Calculated properties

Compound & Case & Method & Remark & Formation energy for charge 0 with the neutral as-built site as zero [eV] \\
\hline
regular Si-Si bond near the interface of SiO2 on Si(001) under 1.5% biaxial tension & 1.6 Å into the Si from interface 1, at a site bonded to 1 O + 3 Si, Fermi level at the VBM of Si & HSE06 hybrid DFT & one site in one model; not checked against measurements & 0.00 \\